Simulation summary

baddeleyite (zirconia), oxygen self-interstitial adjacent to an interstitial hydrogen atom, charge 0, spin 1/2, about C1 symmetry, nucleus: Zr with 8 O at 2.10 to 2.40 Å, 2.21 Å from the atom with the most spin by r2SCAN on HSE06 geometries (remark: this charge is never the stable one; the isotropic part is numerically unsure by about 3 MHz; the isotropic part lacks core polarization; in a test radical the isotropic part was over 25% off the all-electron value) => isotropic ⁹¹Zr hyperfine coupling a 8.22 MHz